DFT-HSE06 gives tetragonal VLiN2 (I-42d) a theoretical smallest direct band-gap energy Eg,dir of 2.74 eV and a ρ of 3.21 g cm⁻³.
DFT-HSE06 predicts that rhombohedral Sn3BaI8 (R-3m) has a theoretical smallest direct band-gap energy Eg,dir of 2.47 eV.
DFT-HSE06 predicts that hexagonal AcPO4 (P6222) has a theoretical smallest direct band-gap energy Eg,dir of 6.68 eV.
DFT-HSE06 gives Li2GaAlO4 (P2/m) a theoretical smallest direct band-gap energy Eg,dir of 6.94 eV, a ρ of 4.32 g cm⁻³ and an energy relative to the most stable decomposition products of 42 meV atom⁻¹.
In the lab, ZnSe (F-43m) shows a band gap of 2.67 eV (zincblende). r2SCAN+rVV10 gives zinc-blende ZnSe (F-43m) a theoretical smallest direct band-gap energy Eg,dir of 1.85 eV.
DFT-HSE06 gives rhombohedral TiPbF6 (R-3m) a theoretical smallest direct band-gap energy Eg,dir of 6.11 eV.
DFT-HSE06 gives orthorhombic Mg3B2O6 (Pnnm) a theoretical smallest direct band-gap energy Eg,dir of 7.62 eV.
DFT-HSE06 predicts that rocksaline WMgN2 has a theoretical smallest direct band-gap energy Eg,dir of 2.42 eV.